PET-MAD-S 1.6 (machine-learned potential) run on Ge2NbSi2Zr3 in Pm finished: bulk modulus = 131 GPa
MACE-MPA-0 (machine-learned potential) run on BaSrNb2O6 in P4/mmm finished: bulk modulus = 163 GPa
PET-OMat-S (machine-learned potential) run on Cs4MnNi3F12 (cesium manganese nickel fluoride) in R-3m finished: bulk modulus = 48 GPa
PET-MAD-S 1.6 (machine-learned potential) run on Ta2VCN2 in Amm2 finished: bulk modulus = 298 GPa
r²SCAN+D4 run on Mg in Fm-3m finished: bulk modulus = 39 GPa [expt.: Mg (P63/mmc): bulk modulus = 35.6 GPa (isothermal)]
MACE-MPA-0 (machine-learned potential) run on InGa3Al2Sb6 (indium gallium aluminum antimonide) in Cm finished: bulk modulus = 48 GPa
MACE-MPA-0 (machine-learned potential) run on BaNbO6SrTi in Pmmm finished: bulk modulus = 162 GPa
GGA-PBE run on rock salt hafnium(IV) carbide in Fm-3m finished: bulk modulus = 241 GPa [expt.: bulk modulus = 242 GPa (B1 NaCl, 298 K)]